Crystal & Space group & Functional & (ρλ)_max (worst transport axis) [×10⁻¹⁶ Ω m²] & Transport spin polarization [%] \\
\hline
NiCo & Pmmn & r2SCAN & 9.83 & 80 \\